Q: What does PET-OMat-S (machine-learned potential) give for LaNiCuGa (R3m)?
A: The Hill-averaged shear modulus G_H is 25.88 GPa, the VRH Young's modulus is 69.72 GPa, the C11 is 136.2 GPa, the C12 is 62.77 GPa, the C13 is 52.67 GPa and the C33 is 91.31 GPa.

Q: What does PBEsol give for Nb substituting for Ta in a sheet of Hf2TaSSe5 (1 in 5) (remark: doubtful: the cells may differ in a second way, such as a distortion that only some of them made, so their differences needn't come from the stated change)?
A: The substitution energy is -0.2 eV.